Q: What does DFT-r2SCAN give for Ga2CaSr2 (space group P4/mbm, #127)?
A: The formation energy per atom is -0.37 eV atom⁻¹.

Q: What does DFT-r2SCAN give for NaLaOsH6 (space group F-43m)?
A: The formation energy per atom is -0.59 eV atom⁻¹.

Task: estimate the DFT-r2SCAN result for Ga4Ca3Ge2 (space group P-62m, #189).
Answer: formation energy per atom -0.54 eV atom⁻¹

Q: What does DFT-r2SCAN give for Pt3Pd4La2 (space group Fmmm, #69)?
A: The formation energy per atom is -0.83 eV atom⁻¹.

Task: estimate the DFT-r2SCAN result for CrNi2Se4 (space group Imma, #74).
Answer: formation energy per atom -0.51 eV atom⁻¹

Q: What does DFT-r2SCAN give for Ga7Ni5Sc (space group Imm2, #44)?
A: The formation energy per atom is -0.45 eV atom⁻¹.

Task: estimate the DFT-r2SCAN result for IrRh4Mn (space group Cmmm, #65).
Answer: formation energy per atom -0.16 eV atom⁻¹

Q: What does r2SCAN+U give for Pu3Cl3F5 (space group P-62m, #189)?
A: The formation energy per atom is -3.40 eV atom⁻¹.

Q: What does DFT-r2SCAN give for KHg(SCN)3 (space group P21/m)?
A: The formation energy per atom is -0.03 eV atom⁻¹.

Task: estimate the r2SCAN+U result for NpAlO3 (space group R-3c, #167).
Answer: formation energy per atom -3.50 eV atom⁻¹

Q: What does r2SCAN+rVV10 give for Bi3SBr7 (space group P3m1)?
A: The formation energy per atom is -0.76 eV atom⁻¹.

Q: What does DFT-r2SCAN give for GaPtLi2 (space group F-43m, #216)?
A: The formation energy per atom is -0.69 eV atom⁻¹.

Q: What does DFT-r2SCAN give for Sn4Rh3 (space group C2/m, #12)?
A: The formation energy per atom is -0.41 eV atom⁻¹.

Q: What does DFT-r2SCAN give for CuNi4Y2Ge3 (space group P-4m2, #115)?
A: The formation energy per atom is -0.62 eV atom⁻¹.

Task: estimate the DFT-r2SCAN result for Rh3Fe4 (space group I4/mmm, #139).
Answer: formation energy per atom -0.14 eV atom⁻¹

Task: estimate the DFT-r2SCAN result for AuMn3Ti4 (space group P4/mmm, #123).
Answer: formation energy per atom -0.22 eV atom⁻¹

Q: What does r2SCAN+rVV10 give for KCsSiTe2S (space group P-1, #2)?
A: The formation energy per atom is -0.98 eV atom⁻¹.

Task: estimate the r2SCAN+rVV10 result for Sn2Y5Sb2 (space group Cmce, #64).
Answer: formation energy per atom -1.12 eV atom⁻¹

Q: What does DFT-r2SCAN give for Al3ZnAu4La2 (space group P-4m2, #115)?
A: The formation energy per atom is -0.77 eV atom⁻¹.

Q: What does DFT-r2SCAN give for Al6AuCuY2 (space group P4mm, #99)?
A: The formation energy per atom is -0.57 eV atom⁻¹.

Q: What does DFT-r2SCAN give for NiPdSe2 (space group P-1)?
A: The formation energy per atom is -0.26 eV atom⁻¹.

Task: estimate the r2SCAN+rVV10 result for ScYH2Cl4 (space group P-6m2, #187).
Answer: formation energy per atom -1.99 eV atom⁻¹

Q: What does DFT-r2SCAN give for GaZnRh3Ca (space group P-6m2, #187)?
A: The formation energy per atom is -0.55 eV atom⁻¹.

Task: estimate the r2SCAN+rVV10 result for VU2Rb2Se6 (space group C2/m, #12).
Answer: formation energy per atom -1.47 eV atom⁻¹

Task: estimate the r2SCAN+rVV10 result for BaSe2S (space group Cc, #9).
Answer: formation energy per atom -1.11 eV atom⁻¹

Task: estimate the DFT-r2SCAN result for TaZr2B6 (space group P6/mmm, #191).
Answer: formation energy per atom -0.94 eV atom⁻¹

Q: What does DFT-r2SCAN give for Sc2MgIn3 (space group Cmmm)?
A: The formation energy per atom is -0.44 eV atom⁻¹.

Task: estimate the r2SCAN+rVV10 result for MnSr2As2 (space group Cmc21, #36).
Answer: formation energy per atom -1.16 eV atom⁻¹

Task: estimate the DFT-r2SCAN result for Mn2FeCuN (space group P4/mmm).
Answer: formation energy per atom -0.21 eV atom⁻¹

Task: estimate the r2SCAN+rVV10 result for Bi6Y5Ca (space group C2/m, #12).
Answer: formation energy per atom -1.09 eV atom⁻¹

Q: What does DFT-r2SCAN give for SnFe3Sc2 (space group P63/mmc, #194)?
A: The formation energy per atom is -0.27 eV atom⁻¹.

Q: What does DFT-r2SCAN give for Zn3Rh2Ti3 (space group P-62m, #189)?
A: The formation energy per atom is -0.49 eV atom⁻¹.